First-principles data

Formula & Symmetry & System & Theory & Result \\
\hline
Mg$_2$SeTe & P3m1 & (11$\bar{2}$0) surface, slab thickness = 13.2 Å & DFT (PBEsol) & E$_{surf}$ 0.3 J/m² \\
WMo3S4Te4 & Cm & neutral S vacancy (site 2 of 4), 24-atom cell & r2SCAN+rVV10 & average outward displacement of the defect's nearest neighbors -0.009 Å; maximum atomic displacement in the host lattice 0.081 Å \\